Simulation summary

crystal	theory	298 K enthalpy of reaction [kJ mol⁻¹]
the gas-phase reaction MoOF3 → MoOF2 + F	ωB97M-V//PBE0-D3(BJ)	447.8
gas-phase reaction CF2O → CFO + F	RPBE//PBE0-D3(BJ)	483.0